First-principles data

| compound | system | functional | remark | top harmonic frequency among the H vibrations [1/cm] | H Bader charge [e] |
|---|---|---|---|---|---|
| interstitial H in loosely packed, low-density amorphous InGaZnO4 (5.53 g/cm³) | charge state q = -1, hydrogen forming 1.63 and 1.74 Å bonds to Zn and a bond of 2.30 Å to In, with its nearest O at 2.49 Å | DFT (r2SCAN) | a learned potential made the glass; this method's wavenumbers just missed their lab check | 1680 | -0.45 |